low-quartz SiO₂ (0001) surface capped with F at 9.7 atoms per nm², etch step (*O)2SiF2 + CF4(g) → (*O)SiF3 + *OCF3 (CF4 breaking the Si-O back bond), simulation box with 1.44 nm² in-plane area by transition-state theory on rev-vdW-DF2//r2SCAN+rVV10 (remark: r2SCAN+rVV10 missed its lab check on barriers) → log10(r/s⁻¹) for barrier crossing per vacant site from the gas at 1 Torr and 25 °C -60.7, log10(r/s⁻¹) for barrier crossing per vacant site from the gas at 1 Torr and 250 °C -34.2, log10(r/s⁻¹) for barrier crossing per vacant site from the gas at 1 Torr and 600 °C -19.9, log10 of the forward rate constant (s⁻¹) at 25 °C, starting from the adsorbed reactant -52.6
stepped Si(001)-(2×1) with rebonded SB steps, H-terminated except at the reaction site, reaction SiCl4(g) → SiCl3* + Cl* (dissociative adsorption) at the two atoms of the upper terrace's last dimer (bare Si and bare Si), slab model with a 4.73 nm² lateral cell by transition-state theory on HSE06-D3(BJ)//r2SCAN+rVV10 (remark: r2SCAN+rVV10 missed its lab check on barriers; a barrierless path may exist) → log10(rate/s⁻¹) per free site from the gas at 1 Torr, 400 °C 2.1, log10(rate/s⁻¹) per free site from the gas at 1 Torr, 600 °C 2.1, log10(rate/s⁻¹) per free site from the gas at 1 Torr, 800 °C 2.1, log10(rate/s⁻¹) per free site from the gas at 1 Torr, 1000 °C 2.1, base-10 logarithm of the rate constant (s⁻¹) at 400 °C, with the adsorbed state as the initial state 9.2, base-10 logarithm of the rate constant (s⁻¹) at 600 °C, with the adsorbed state as the initial state 9.9
Si(001) 2×1 surface, H-terminated away from the reaction site, with one Ge atom in the nearest top-layer site of the same kind not bonded to the reaction site, reaction SiHCl3(g) → SiHCl2* + Cl* (dissociative adsorption) at the two atoms of one dimer (bare Si and bare Si), slab model with a 2.36 nm² lateral cell by transition-state theory on HSE06-D3(BJ)//r2SCAN+rVV10 (remark: r2SCAN+rVV10 missed its lab check on barriers) → log10(rate/s⁻¹) per free site from the gas at 1 Torr, 400 °C 3.5, log10(rate/s⁻¹) per free site from the gas at 1 Torr, 600 °C 3.0, log10(rate/s⁻¹) per free site from the gas at 1 Torr, 800 °C 2.8, log10(rate/s⁻¹) per free site from the gas at 1 Torr, 1000 °C 2.6, base-10 logarithm of the rate constant (s⁻¹) at 400 °C, with the adsorbed state as the initial state 10.8, base-10 logarithm of the rate constant (s⁻¹) at 600 °C, with the adsorbed state as the initial state 11.0
H-passivated Ge(110), reaction SnH4(g) + H* → SnH3* + H2(g) (exchange with a surface group; the two bonds swap partners) at a surface Ge atom, slab model with a 1.36 nm² lateral cell by transition-state theory on r2SCAN+rVV10 (remark: not checked against measurements) → log10(rate/s⁻¹) per free site from the gas at 1 Torr, 300 °C -10.6, log10(rate/s⁻¹) per free site from the gas at 1 Torr, 400 °C -8.5, log10(rate/s⁻¹) per free site from the gas at 1 Torr, 500 °C -7.0, base-10 logarithm of the rate constant (s⁻¹) at 300 °C, with the adsorbed state as the initial state -2.4
otherwise hydrogen-covered (000-1) face of 4H-SiC with bilayer steps, reaction SiHCl3(g) → SiCl3* + H* (dissociative adsorption; SiCl3 goes to the C atom and H to the Si atom) at an atom of a step's edge and a top atom bonded to it (bare Si and bare C), slab model with a 2.62 nm² lateral cell by transition-state theory on RPBE//r2SCAN+rVV10 (remark: r2SCAN+rVV10 missed its lab check on barriers) → log10(rate/s⁻¹) per free site from the gas at 1 Torr, 1100 °C -0.4, log10(rate/s⁻¹) per free site from the gas at 1 Torr, 1350 °C -0.1, log10(rate/s⁻¹) per free site from the gas at 1 Torr, 1600 °C 0.2
β-Si₃N₄(0001) substrate with reactive-site densities of 6.0 NH₂/nm² and 6.0 NH/nm², reaction N-SiH2(NEt2)* + NH3 → N-SiH2(NH2)* + HNEt2 (co-reactant's ligand exchange; following N-H* + SiH2(NEt2)2 → N-SiH2(NEt2)* + HNEt2; the grafted Si is bonded to one NH of the surface), slab model with a 1.50 nm² lateral cell by transition-state theory on r2SCAN+rVV10 (remark: this method missed its lab check on barriers) → log10(rate/s⁻¹) per free site from the gas at 1 Torr, 100 °C -12.8, log10(rate/s⁻¹) per free site from the gas at 1 Torr, 200 °C -9.7, log10(rate/s⁻¹) per free site from the gas at 1 Torr, 300 °C -7.7, log10(rate/s⁻¹) per free site from the gas at 1 Torr, 400 °C -6.3, base-10 logarithm of the rate constant (s⁻¹) at 100 °C, with the adsorbed state as the initial state -5.7, base-10 logarithm of the rate constant (s⁻¹) at 200 °C, with the adsorbed state as the initial state -2.0